Calculations on an α-In₂Se₃ homobilayer (both tetrahedrally coordinated sides at the outer surfaces) switching from AbBcA BaCcB to AbBcA CbAaC by interlayer sliding (8 GPa pressure applied perpendicular to the layers, first letter is the lowest site, anion sites in capitals) with optB86b-vdW (remark: not checked against measurements; rough, as the gap is nearly or fully closed; a layer's own planes slip at some shifts, so it may keep its form only by symmetry; the stacking is a saddle in r2SCAN+rVV10 once the layers' own planes may shear) yield a change in the potential step ΔV = V(vacuum above) − V(vacuum below) of -154.9 mV and a switchable 2D polarisation (half the magnitude of the change in vertical dipole per unit area) of 0.686 pC/m.